Calculated properties

HSE06 gives CaInSn4 (C2/m) a theoretical band gap of 0.0 eV.
PBEsol predicts that Cd2HgIn3Sb3S3 (Cm) has a shear modulus (Hill average) of 17.39 GPa, a Young's modulus (Hill average) of 46.32 GPa, a highest zone-centre vibration of the computed cell of 277.7 cm⁻¹, an energy of mixing from CdInSbS and HgInSbS in the R3m structure of -1.124 meV/atom, a Poisson's ratio (Hill average) of 0.332 and a longitudinal speed of sound in a polycrystal of 3.482 km/s.
evGW0@r²SCAN gives LiO2Cl (Cmcm) (at 3 GPa) a theoretical smallest direct gap of 7.441 eV.
MACE-MPA-0 (machine-learned potential) gives magnesium cadmium telluride (MgCd2Te3) (Cmc2_1) (in the MgHg2Te3 lattice) a lowest optical phonon at the zone centre (negative if imaginary) of 30.62 cm⁻¹.
r2SCAN gives Al3PAsSb (Cm) (remark: doubtful) a hole mass (harmonic mean over directions) of 0.404 m_e.
r2SCAN predicts that strontium calcium zirconium nitride (SrCaZr2N4) (P4mm) (remark: doubtful) has a mean electron effective mass of 0.37 electron masses.
PBEsol predicts that calcium thallium iodide (CaTl2I4) (C2/m) (at 3 GPa) has a density of 6.776 g/cm³, a mean distance to the nearest neighbour of 3.097 Å, a shortest distance from Tl to its first shell of neighbours of 3.306 Å, a longest distance from Tl to its first shell of neighbours of 3.488 Å and a change in volume of -17.10 %.
r2SCAN gives TlCu2NbS4 (Ama2) (remark: doubtful) a hole mass (harmonic mean over directions) of 1.204 m_e.
PBEsol predicts that intermetallic LiTiPtAl (F-43m) has a volume of 14 Å³ per atom.
PET-OMat-S (machine-learned potential) predicts that lithium strontium phosphide (LiSrP) (P-6m2) has a mean lattice thermal conductivity at 300 K of 3.043 W/(m K), a lattice thermal conductivity across the c axis at 300 K of 2.930 W/(m K), a lattice thermal conductivity along the c axis at 300 K of 3.269 W/(m K) and a mean lattice thermal conductivity at 300 K with a single isotope of each element of 3.054 W/(m K).
HSE06 predicts that intermetallic Y3Cu2PdIn3 (P-62m) has a volume of 21 Å³ per atom.
PBEsol gives intermetallic SrPb2Bi (P4/mmm) (under biaxial strain of -1.6% in the (110) plane) a volume of 30 Å³ per atom.
SevenNet-l3i5 (machine-learned potential) gives yttrium bismuth oxide (Y6BiO12) (R-3) a volume of 14 Å³ per atom.
SevenNet-l3i5 (machine-learned potential) gives Lu4N2O3 (C2/m) a formation energy of -2.7 eV per atom.
r2SCAN predicts that Cu6SnWSe4S4 (Imm2) (under biaxial strain of +0.8% in the (010) plane) has a volume of 21 Å³ per atom.
G0W0+BSE gives BeO (beryllium monoxide) (P6_3/m) a binding energy of the lowest direct exciton of 0.937 eV, an energy of the lowest bright exciton of 8.657 eV and a refractive index at 589 nm with excitons of 1.597. In experiments on BeO (P63mc), the refractive index is 1.71 (average index). In experiments on BeO (wurtzite, P63mc), the exciton binding energy is 175 meV.
r²SCAN+rVV10 gives NiO2F2 (P-1) (uniaxially strained by -2.4% along [010]) a volume of 11 Å³ per atom.
MACE-MPA-0+D3(BJ) (machine-learned potential) predicts that Bi3SbTe4S2 (Pm) has a bulk modulus of 34 GPa.
HSE06 gives CdZnSeTe (R3m) a theoretical band gap of 1.6 eV.
r2SCAN gives TiAl3N4 (Pm-3m) a formation energy of -1.5 eV per atom.
PBEsol+D3(BJ) predicts that magnesium cadmium zinc sulfide (MgCdZn2S4) (P-42m) (under biaxial strain of -1% in the (001) plane) has a theoretical band gap of 2.1 eV.
LAK gives PbS2 (lead disulfide) (I4/mcm) a volume of 25 Å³ per atom.
r²SCAN+rVV10 predicts that Hf2TiS5Se (Cm) has a volume of 22 Å³ per atom.
DD-RSH-CAM predicts that wurtz-stannite CZSiS (under biaxial strain of +1.5% in the (001) plane) has a theoretical band gap of 3.2 eV. When unstrained Cu2ZnSiS4 (orthorhombic, wurtzite-derived, Pmn21) is measured, the band gap is 3.04 eV.